crystal & case & functional & remark & result \\
\hline
CHCHO(a) → HCO(a) + CH(a) on the copper (111) surface & - & RPBE//rev-vdW-DF2 & - & activation barrier relative to the adsorbed reactant 1.92 eV \\
H loss from cyclic CH₂CH₂CH₂CH₂CH* to cyclic CH₂CH₂CH₂CHCH* and adsorbed H on Si-terminated TaSi₂(10-12) & - & optB88-vdW//rev-vdW-DF2 & the same calculation in rev-vdW-DF2 missed its lab check & activation barrier relative to the adsorbed reactant 1.11 eV \\
reaction MoCp(CO)3* → MoCp(CO)2* + CO* on Mo(110) & - & RPBE//rev-vdW-DF2 & - & activation barrier relative to the adsorbed reactant 0.44 eV \\
reaction MoH(NH2)Cp2* → Mo(NH2)Cp2* + H* on Mo/N-terminated β-Mo2N(001) & - & rev-vdW-DF2 & this method missed its lab check & activation barrier relative to the adsorbed reactant 0.46 eV \\
Al(CH₃)Cl₂(ads) → Al(CH₃)Cl(ads) + Cl(ads) on Al-terminated γ-TiAl(110) & - & optB88-vdW//rev-vdW-DF2 & the same calculation in rev-vdW-DF2 missed its lab check & activation barrier relative to the adsorbed reactant 0.23 eV; saddle-point energy with respect to the gaseous reactant -1.50 eV \\
the reaction Al(C2H5)(CH3)* → Al(C2H5)* + CH3* on Al-terminated Al3Ta(110) & - & optB88-vdW//rev-vdW-DF2 & the same calculation in rev-vdW-DF2 missed its lab check; the saddle has no imaginary mode on a rigid slab & activation barrier relative to the adsorbed reactant 0.36 eV \\
SiH₃SiH₂SiH₂* → SiH₃SiH₂* + SiH₂* on the Si-terminated C49-TiSi₂(021) surface (a < c < b) & - & rev-vdW-DF2 & this method missed its lab check & activation barrier relative to the adsorbed reactant 0.60 eV \\
IrSi(011) surface reaction SiIOC(CH₃)(CHC(CH₃)(O)) → SiOC(CH₃)(CHC(CH₃)(O)) + I (all species adsorbed, Si termination, axes b < a < c) & - & r2SCAN+rVV10//rev-vdW-DF2 & the same calculation in rev-vdW-DF2 missed its lab check & activation barrier relative to the adsorbed reactant 0.93 eV \\
NbH(a) → Nb(a) + H(a) dissociation step on the Si-terminated NbSi₂(10-12) facet & - & RPBE//rev-vdW-DF2 & the surface itself rearranges & activation barrier relative to the adsorbed reactant 0.28 eV \\
cyclo[C(CHCH₂)CHCHCHCH]* to cyclo[C(CCH₂)CHCHCHCH]* + H* over Ni-terminated δ-Ni₂Si(100) (axes b < a < c) & - & optB88-vdW//rev-vdW-DF2 & the same calculation in rev-vdW-DF2 missed its lab check & activation barrier relative to the adsorbed reactant 1.20 eV \\
elementary step Ta(CH₃O)₃(NH)(ad) → Ta(CH₃O)₃(ad) + NH(ad) on ε-TaN(10-11) terminated by N atoms & - & RPBE//rev-vdW-DF2 & the saddle has no imaginary mode on a rigid slab & activation barrier relative to the adsorbed reactant 0.43 eV \\
surface decomposition of SiF₃I* to SiF₂I* + F* on the Si termination of Mo₃Si(110) & - & optB88-vdW//rev-vdW-DF2 & the same calculation in rev-vdW-DF2 missed its lab check; DFT didn't follow the whole path & activation barrier relative to the adsorbed reactant 0.82 eV; saddle-point energy with respect to the gaseous reactant 0.27 eV \\
reaction Ru(acac)2(CO)* → Ru(acac)2* + CO* on Ru(10-15) & acac: acetylacetonate & RPBE//rev-vdW-DF2 & - & activation barrier relative to the adsorbed reactant 0.02 eV \\
splitting of chemisorbed HCN into adsorbed CH and a nitrogen adatom on Si-terminated WSi₂(112) with the tetragonal structure & - & RPBE//rev-vdW-DF2 & the surface itself rearranges & activation barrier relative to the adsorbed reactant 0.95 eV; saddle-point energy with respect to the gaseous reactant 0.13 eV \\
loss of one I atom from adsorbed AlH₃I to the surface, forming AlH₃* and I*, on Al-terminated CuAl₂(001) (θ phase) & - & r2SCAN+rVV10//rev-vdW-DF2 & the same calculation in rev-vdW-DF2 missed its lab check & activation barrier relative to the adsorbed reactant 0.30 eV \\
SiHCH₃(a) → CH₃(a) + SiH(a) on the nickel (111) surface & - & r2SCAN+rVV10//rev-vdW-DF2 & the same calculation in rev-vdW-DF2 missed its lab check & activation barrier relative to the adsorbed reactant 1.08 eV \\
CH₃CHCHC* → CH₂CHCHC* + H* on Ir(111) & - & r2SCAN+rVV10//rev-vdW-DF2 & the same calculation in rev-vdW-DF2 missed its lab check & activation barrier relative to the adsorbed reactant 0.61 eV \\
the reaction CH3OH* → CH3O* + H* on Al-terminated RuAl(100) & - & r2SCAN+rVV10//rev-vdW-DF2 & the same calculation in rev-vdW-DF2 missed its lab check & activation barrier relative to the adsorbed reactant 0.38 eV; saddle-point energy with respect to the gaseous reactant -0.48 eV \\
SiH₃Cl* → SiH₂Cl* + H* on the Si-terminated (10-11) surface of hexagonal MoSi₂ & - & rev-vdW-DF2 & this method missed its lab check; the saddle is mainly another motion than the bond's breaking; further bonds break past the saddle & activation barrier relative to the adsorbed reactant 0.25 eV; saddle-point energy with respect to the gaseous reactant -0.10 eV \\
C₂H₄* → CH₂CH* + H* on Al/Ni-terminated NiAl(110) with 6.4 preadsorbed Al(CH₃) per nm² & 0.94 nm² surface supercell & rev-vdW-DF2 & this method missed its lab check on clean surfaces' barriers; the layer rearranges into a higher form than its reference, and a lower one may exist; only an estimate, as no saddle converged & activation barrier relative to the adsorbed reactant 1.46 eV; reverse activation barrier from the separately adsorbed products 0.75 eV; saddle-point energy with respect to the gaseous reactant 1.32 eV \\
the reaction SiHCl2* → SiHCl* + Cl* on Si-terminated NiSi2(111) & - & r2SCAN+rVV10//rev-vdW-DF2 & the same calculation in rev-vdW-DF2 missed its lab check & activation barrier relative to the adsorbed reactant 0.84 eV \\
Rh(CH₂CHCH₂)(CO)* decomposition to Rh(CH₂CHCH₂)* + CO* on an Si-terminated MnP-type RhSi(011) slab with axes labelled so that b < a < c & - & rev-vdW-DF2 & this method missed its lab check; only an estimate, as no saddle converged & activation barrier relative to the adsorbed reactant 1.37 eV \\
SiBr_ads → Br_ads + Si_ads on the (110) surface of tungsten & - & RPBE//rev-vdW-DF2 & the saddle is mainly another motion than the bond's breaking & activation barrier relative to the adsorbed reactant 0.41 eV \\
the reaction CCCC* → CCC* + C* on Al-terminated Al3Ti(110) & - & rev-vdW-DF2 & this method missed its lab check; the surface itself rearranges & activation barrier relative to the adsorbed reactant 0.62 eV \\
decomposition of surface-bound RuCl₂(CO)₂ to RuCl₂(CO)* and CO* on Ru/Si-terminated CsCl-type RuSi (110) & - & RPBE//rev-vdW-DF2 & further bonds break past the saddle & activation barrier relative to the adsorbed reactant 0.64 eV \\
Al(CH₂CHCH₂)Cl₂(ads) → Al(CH₂CHCH₂)Cl(ads) + Cl(ads) on CoAl(110) with mixed Al/Co termination & - & RPBE//rev-vdW-DF2 & - & activation barrier relative to the adsorbed reactant 0.19 eV; saddle-point energy with respect to the gaseous reactant -1.30 eV \\
surface reaction H₂O* → OH* + H* on the Si-terminated PtSi(011) surface (axes b < a < c) & - & rev-vdW-DF2 & this method missed its lab check & activation barrier relative to the adsorbed reactant 0.30 eV; saddle-point energy with respect to the gaseous reactant -0.24 eV \\
reaction Ti(Cp)* → Ti(cyclo[CCHCHCHCH])* + H* on N/Ti-terminated TiN(100) & - & r2SCAN+rVV10//rev-vdW-DF2 & the same calculation in rev-vdW-DF2 missed its lab check & activation barrier relative to the adsorbed reactant 1.43 eV \\
SiHCl₃(ads) → SiHCl₂(ads) + Cl(ads) on CoSi₂(110) with mixed Co/Si termination & - & r2SCAN+rVV10//rev-vdW-DF2 & the same calculation in rev-vdW-DF2 missed its lab check; it probably has a faster way to split & activation barrier relative to the adsorbed reactant 0.30 eV; saddle-point energy with respect to the gaseous reactant -0.18 eV \\